First-principles data

DFT (LDA) predicts that AlNiMoW [F4̄3m] (on the lattice of TaMoNiAl) has a magnetization M of 0.00 Bohr magnetons per atom.
DFT-PBEsol predicts that VHf₂N₃ [Immm] has a magnetization M of 0.19 Bohr magnetons per atom.